Simulation summary

We ran rev-vdW-DF2//r2SCAN+rVV10 on the etch step (*Si)2(*SiH)SiH + Br2(g) → (*Si)2(*SiH)SiBr + HBr(g) (Br2 replacing H) on Si(100) 2×1 with both atoms of every dimer bearing one H (periodic surface cell, 1.18 nm² in area) (remark: not checked against measurements) and found that its pre-reaction adsorption energy, negative for a bound state is -0.39 eV.
When Y on Al's site paired with one Al vacancy in Al2Y in Fd-3m is calculated with RPBE (remark: the same calculation in r2SCAN missed its lab check on diffusion in compounds), the migration barrier is 1.28 eV and the activation energy for diffusion (formation + migration), stoichiometric crystal at 300 °C is 4.10 eV.
When an O atom (bonded to 1 In, 2 Ga and 1 Zn; 2.62 Å from the defect) at interstitial H (charge -1; as H on metal; nearest metals Ga at 1.6 Å, Zn at 1.8 Å, Zn at 2.5 Å, Ga at 2.6 Å and Zn at 2.7 Å) in melt-quenched amorphous InGaZnO4 (quench rate 3 K/ps) is calculated with DFT (r2SCAN) (remark: such values missed their lab check; a learned potential made the glass; usually not the lowest form at this charge), the nuclear quadrupole coupling constant C_Q of ¹⁷O is 2.07 MHz and the EFG asymmetry parameter η is 0.65.
We ran ωB97X-D3(BJ) on gaseous In(AsH3)⁺ (singlet, cation of: (arsine)indium) and found that its E_ZPE is 0.650 eV, its lowest vibrational frequency in the harmonic approximation is 121 cm^-1 and its highest harmonic vibrational frequency is 2354 cm^-1.
When a free-standing θ-Al2O3(001) slab (C2/m) with 6 cation layers (Miller indices referred to a 11.8 × 2.9 × 5.6 Å cell, 2×1 surface cell, 3 H2O adsorbed per 34 Å² cell on each surface) is calculated with LDA on r2SCAN+rVV10 geometries (remark: the same calculation in r2SCAN+rVV10 missed its lab check), the surface energy σ (mean of both faces, relative to the crystal and free H2O at 0 K) is -0.84 J/m2 and the mean H2O uptake energy per molecule, relative to the adsorbate-free film (negative if downhill) is -2.472 eV.
When the gas-phase reaction ReF3 → ReF2 + F is calculated with PBE0-D3(BJ), the interatomic distance from rhenium to the fluorine atom of the leaving ligand in the reactant is 1.811 Å, the overall Wiberg-Mayer bond order between the leaving ligand and the rest of the complex is 0.88, the relaxed force constant of the breaking bond is 544 N/m, the atoms-in-molecules (AIM) charge on the leaving ligand in the reactant is -0.60 e and the D_e (frozen fragment geometries) is 544 kJ/mol.
We ran r2SCAN+rVV10 on ZrO2 (polar orthorhombic, No. 29) doped with Al and Ta on 3.12% and 3.12% of the cation sites respectively (zero stress, one Zr30AlTaO64 special quasirandom structure (SQS)) and found that its density is 6.116 g/cm3 and its effective IR-active phonon frequency is 303 cm^-1.
We ran DFT (r2SCAN) on an O atom (bonded to 1 Ga and 3 Zn; 3.02 Å from the defect) at an O vacancy holding two H (charge +2; as one H on metal and a hydroxyl; the missing O was bonded to 1 In and 2 Zn; nearest metals Zn at 1.9 Å, In at 2.2 Å, Zn at 2.4 Å, In at 3.1 Å and Zn at 3.6 Å) in a-InGaZnO (In:Ga:Zn = 2:1:3) (remark: not checked against measurements; a learned potential made the glass; without the cell's charged background, about 0.2 eV higher per unit of positive charge; with the core hole its sign may differ) and found that its O 1s binding energy shift without final-state effects, relative to the O average in the defect-free film is 0.32 eV and its initial-state oxygen 1s core-electron binding energy minus that of the same atom without the defect is 0.43 eV.
We ran transition-state theory on r2SCAN+rVV10 (no better than guessing on published processes) on the initial uptake of RuO4 after the inhibitor C6H6 (100 Pa; a full layer wherever it stays) on bare Ru(0001) vs. methylated amorphous SiO2 standing in for SiOCH, σ(Si-CH3) = 2.8 nm⁻², σ(OH) = 1.4 nm⁻² (10 Pa precursor partial pressure) (remark: this method missed its lab check on sticking probabilities; first steps on ideal surfaces, not a film's selectivity; one patch of a glass that a learned potential made; the slab may have a lower form; this approach missed its lab check on selectivity; uptake on Ru(0001) may be too high; uptake on SiOCH may be too low) and found that its log10 of the relative uptake rate on Ru(0001) versus SiOCH at 150 °C is 13.2 and its log10 of the relative uptake rate on Ru(0001) versus SiOCH at 250 °C is 11.5.
We ran HSE06-D3//r2SCAN+rVV10 on Zr(NMe2)4 adsorbed on bare monoclinic ZrO2(-111) (coverage 0.75 per nm², reacted: split into ZrC6H18N3 (on O and Zr) and C2H6N (on Zr), 1 Zr-N bond opened) (remark: not checked against measurements; other products may be lower) and found that its reactive chemisorption energy, gas-phase reference (negative = exothermic) is -4.35 eV.
When Ta on Al's site at the intrinsic stacking fault on (111) in Al in Fm-3m is calculated with r2SCAN (VASP) (remark: this method missed its lab check; the reference site may not be converged; no larger than its uncertainty), the change in fault energy per 1% of sites, estimated for a dilute random solid solution is -7.0 mJ/m².
We ran r2SCAN on HSE06 geometries on the P_Ge–v_Si pair in zincblende SiGe (an ordered alloy, charge 0, spin 1/2, about Cs symmetry, nucleus: Ge with 3 Si at 2.40 Å, with the most spin) and found that its Voronoi spin population of the atom is 0.417 electrons.
We ran DFT (r2SCAN) on Mo-site Si in the Mo(110)/a-SiO2/Mo(110) junction enriched in O by 1.8 atoms/nm² (outermost electrode layer at interface 1, site coordinated by 6 Mo + 2 O, 8.9×10¹³ cm⁻²) (remark: one site in one model; includes another atom's leaving its site; includes a wider rearrangement of the stack; not checked against measurements) and found that its formation energy at the electrode's Fermi level (against Si and bcc Mo) is -1.38 eV.
We ran DFT (r2SCAN) on Ni on Si's site in 4H-SiC in P63mc (on the hexagonal site of Si, net spin 2 μB at charge 0 and 3 μB at charge -1) (remark: such barriers missed their lab check, and real ones can be far lower) and found that its classical barrier to electron trapping by the defect in charge state 0, from configuration-coordinate curves is 1.90 eV and its ΔE_b for h⁺ capture (Marcus), initial charge state -1 is 0.26 eV.
When an In atom (bonded to 5 O; to 6 O without the defect; 2.60 Å from the defect) at interstitial H (charge -1; as a hydroxyl; nearest metals In at 2.6 Å, In at 2.7 Å, In at 2.8 Å, In at 2.9 Å and In at 3.1 Å) in amorphous In-Ga-O with In:Ga = 3:1 is calculated with LAK on r2SCAN geometries (remark: such values missed their lab check, which had only other elements; a learned potential made the glass; it may ionize in a larger cell; metals trap two of the electrons, and in HSE06 such forms are almost never as stable as charge +1), the nuclear quadrupole interaction constant C_Q(¹¹⁵In) is 305 MHz.
When the Mo(110) slab with a single Ir-for-Mo substitution at 4.4 Å depth is calculated with r2SCAN+rVV10 on rescaled rev-vdW-DF2 geometries (remark: the same calculation in rev-vdW-DF2 missed its lab check on pure metals), the substitutional energy of Ir at the Mo site (μ_Ir and μ_Mo from the pure solids) is 0.31 eV.